Calculated properties

clean NiAl(110), surface Al atom (bonded to 6 Ni and 2 Al, and to 2 F of the adsorbate; 0.3 Å above the adsorbate-free surface's top heavy atom) beside reacted F2 (split into 2 × F (on Al)), adsorption density 1.08 nm⁻² by r2SCAN+rVV10 (remark: other products may be lower) => smallest bond length d(Al–Ni) 2.58 Å, longest Al-Ni bond distance 2.66 Å, Al–Al bond length 2.81 Å, d_min(Al_surf–F_ads) 1.86 Å, maximum bond length r_max(Al–F_ads) 1.87 Å